Calculated properties

[r2SCAN] BaSr2Al6 (space group P6/mmm): Bader volume averaged over Ba sites = 29.7 Å^3, Bader volume averaged over Sr sites = 22.4 Å^3, Bader volume averaged over Al sites = 31.8 Å^3
[r2SCAN+U+rVV10] triclinic C7H14MnO12 (space group P-1): Bader volume averaged over Mn sites = 10.0 Å^3, Bader volume averaged over H sites = 2.3 Å^3, Bader volume averaged over C sites = 7.7 Å^3, Bader volume averaged over O sites = 16.9 Å^3
[r2SCAN+rVV10] trigonal Au6Rb3CsS5 (space group P31m): Bader volume averaged over Cs sites = 38.6 Å^3, Bader volume averaged over Rb sites = 27.0 Å^3, Bader volume averaged over Au sites = 29.8 Å^3, Bader volume averaged over S sites = 27.8 Å^3
[r2SCAN+rVV10] orthorhombic AlRbBr4 (space group Pnma): Bader volume averaged over Rb sites = 31.0 Å^3, Bader volume averaged over Al sites = 5.2 Å^3, Bader volume averaged over Br sites = 42.8 Å^3
[r2SCAN] monoclinic Al2Ru3Sc2 (space group C2/m): Bader volume averaged over Sc sites = 10.0 Å^3, Bader volume averaged over Ru sites = 23.7 Å^3, Bader volume averaged over Al sites = 9.1 Å^3
[r2SCAN] Y2NiPt4Si3 (space group P-4m2): Bader volume averaged over Y sites = 14.7 Å^3, Bader volume averaged over Ni sites = 12.3 Å^3, Bader volume averaged over Pt sites = 23.4 Å^3, Bader volume averaged over Si sites = 11.6 Å^3
[r2SCAN] rhombohedral WO3 (space group R-3c): Bader volume averaged over W sites = 8.6 Å^3, Bader volume averaged over O sites = 14.3 Å^3
[r2SCAN+rVV10] monoclinic La4Sr3Se8 (space group C2/m): Bader volume averaged over Sr sites = 19.1 Å^3, Bader volume averaged over La sites = 23.2 Å^3, Bader volume averaged over Se sites = 38.6 Å^3
[r2SCAN] hexagonal ZnAuHf4N2 (space group P-6m2): Bader volume averaged over Hf sites = 13.6 Å^3, Bader volume averaged over Au sites = 25.2 Å^3, Bader volume averaged over Zn sites = 22.0 Å^3, Bader volume averaged over N sites = 11.9 Å^3
[r2SCAN] tetragonal In2NbHf5 (space group I4/mmm): Bader volume averaged over Hf sites = 19.7 Å^3, Bader volume averaged over Nb sites = 23.0 Å^3, Bader volume averaged over In sites = 25.6 Å^3
[r2SCAN+rVV10] trigonal Pu2LiBr6 (space group P-31m): Bader volume averaged over Li sites = 4.1 Å^3, Bader volume averaged over Pu sites = 22.8 Å^3, Bader volume averaged over Br sites = 39.5 Å^3
[r2SCAN] SrAu5Zn2 (space group Immm): Bader volume averaged over Sr sites = 19.0 Å^3, Bader volume averaged over Au sites = 22.9 Å^3, Bader volume averaged over Zn sites = 13.3 Å^3
[r2SCAN] monoclinic KUSiO6H (space group P21): Bader volume averaged over K sites = 20.6 Å^3, Bader volume averaged over U sites = 14.2 Å^3, Bader volume averaged over H sites = 2.2 Å^3, Bader volume averaged over Si sites = 2.9 Å^3, Bader volume averaged over O sites = 17.1 Å^3
[r2SCAN] CsK2F3 (space group P-3m1): Bader volume averaged over Cs sites = 33.2 Å^3, Bader volume averaged over K sites = 20.1 Å^3, Bader volume averaged over F sites = 18.3 Å^3
[r2SCAN] triclinic Zn4Ca8Ge5Si3O28 (space group P1): Bader volume averaged over Ca sites = 12.2 Å^3, Bader volume averaged over Zn sites = 10.2 Å^3, Bader volume averaged over Ge sites = 7.9 Å^3, Bader volume averaged over Si sites = 2.8 Å^3, Bader volume averaged over O sites = 15.3 Å^3
[r2SCAN] tetragonal Co4Hf4Ge7 (space group I4/mmm): Bader volume averaged over Hf sites = 14.1 Å^3, Bader volume averaged over Co sites = 11.9 Å^3, Bader volume averaged over Ge sites = 16.8 Å^3